First-principles data

BaCuAl6 intermetallic in #123 / PBEsol / mean atomic volume 19.9 Å³ per atom
cobalt platinum silicide CoPtSi4 in #123, P = 3 GPa / LAK / mean atomic volume 14.0 Å³ per atom